{"formula": "trigonal AlGaNP", "sg": "P3m1, No. 156", "case": "(11-20)-oriented surface, thickness t = 5.3 Å", "xc": "r2SCAN meta-GGA", "remark": "doubtful: it includes the strain energy of another functional's geometry", "surface energy σ [J/m2]": 0.78}
{"formula": "Ge2SSe", "sg": "Pmn21", "case": "neutral Se-on-S antisite, 32-atom cell, from the pure elements", "xc": "rev-vdW-DF2", "formation energy E_f [eV]": 0.26}
{"formula": "monoclinic ordered Sc0.5In0.5N", "sg": "C2/m, No. 12", "xc": "DFT (PBEsol)", "remark": "without LO-TO splitting", "highest optical phonon frequency at Γ [cm⁻¹]": 582}
{"formula": "triclinic Ti3Zr2HfN6", "sg": "P1, No. 1", "case": "neutral missing nitrogen atom (next to 1 Hf, 3 Ti and 2 Zr), vs. pure elements, 36 atoms/cell", "xc": "DFT (PBEsol)", "formation energy E_f [eV]": 3.04}
{"formula": "rhombohedral In2CS", "sg": "R3m, No. 160", "case": "(11-20)-oriented surface, thickness t = 9.6 Å", "xc": "r2SCAN meta-GGA", "EA [eV]": 4.33}
{"formula": "rhombohedral GaInSSe", "sg": "R3m, No. 160", "case": "2D sheet, 4L", "xc": "PBE0@PBE", "calculated energy gap [eV]": 2.08}
{"formula": "hexagonal molybdenum mononitride", "sg": "P6_3/mmc, No. 194", "measured": "MoN (phase not stated): band gap = 0 eV (a metal, no gap)", "xc": "BLYP", "calculated energy gap [eV]": 0.00}
{"formula": "SnSi5Ge6", "sg": "P3m1", "case": "Ga substituting for Si (site 3 of 5), 1 in 15", "xc": "PET-OMat-S (machine-learned potential)", "energy of substitution [eV]": -0.08}